DFT results

compound & method & remark & result \\
\hline
cyclo[C(CH$_{2}$CH$_{3}$)(O)CHCHCHCH](ads) on Rh(111) & r2SCAN+rVV10//rev-vdW-DF2 & the same calculation in rev-vdW-DF2 missed its lab check; the slab's lower magnetic state isn't used & ΔE$_{f}$ (vs. CH$_{4}$(g), H$_{2}$O(g), H$_{2}$(g)) 6.44 eV \\
AlHCl adsorbate on Mo(110) & RPBE//rev-vdW-DF2 & the same calculation in rev-vdW-DF2 missed its lab check; some starts fell apart, so it may be short-lived & E$_{form}$ (ref. Al(s), HCl(g)) -2.45 eV \\